Computed values

| formula | symmetry | functional | transverse speed of sound in a polycrystal [km/s] | elastic Debye temperature [K] |
|---|---|---|---|---|
| Ba4Ca2SnGeTe8 | C2/m | MACE-MPA-0 (machine-learned potential) | 2.019 | 199.5 |
| Ga₄AsP₂Bi | P4̄2m | GFN1-xTB (tight binding) | 2.201 | 246.5 |
| MnSnPb | Ima2 | MACE-MPA-0 (machine-learned potential) | 1.569 | 184.2 |
| Li₄CaAsP | P2/m | PET-OMat-S (machine-learned potential) | 3.852 | 487.8 |
| ordered PdNiSn₀.₂₅Ge₀.₇₅ | Fmm2 | MACE-MPA-0 (machine-learned potential) | 1.754 | 242.2 |
| Zn₅AlY₄ | Amm2 | PET-MAD-S 1.6 (machine-learned potential) | 2.500 | 297.6 |
| ordered Mg₀.₂Cd₀.₂Zn₀.₆Te | Imm2 | GGA-PBEsol | 1.838 | 197.0 |
| HfTe₃Se | Ama2 | PET-OMAD-S (machine-learned potential) | 1.873 | 200.3 |
| LaCo2SiP | I4mm | GGA-PBEsol | 3.336 | 445.3 |
| IrMn₃Ti₂Hf₂ | Pmmm | SevenNet-0 (machine-learned potential) | 2.079 | 283.2 |
| ordered Ba₁.₅Sr₀.₅CuSi₂O₇ | Cm | MACE-MPA-0 (machine-learned potential) | 2.939 | 392.4 |
| Ti3In2 | R-3m | GGA-PBEsol | 2.362 | 299.9 |
| Ir₃NbRu₆Cu₆ | P3m1 | PET-OMat-S (machine-learned potential) | 2.723 | 379.0 |
| NbZr₅B₄C | C2/m | MACE-MPA-0 (machine-learned potential) | 3.941 | 527.4 |
| ordered Hf₀.₁₂₅Zr₀.₁₂₅Ti₀.₇₅N | Fmmm | PET-OMat-S (machine-learned potential) | 4.651 | 707.8 |
| Bi₄Co₂Sc₅Zr₄Hf₃ | Amm2 | MACE-MPA-0 (machine-learned potential) | 2.255 | 267.5 |